{"formula": "Au1 Ga1", "sg": "Pnma", "case": "(110) face, 4.7 Å film", "xc": "r²SCAN", "work function [eV]": 4.5}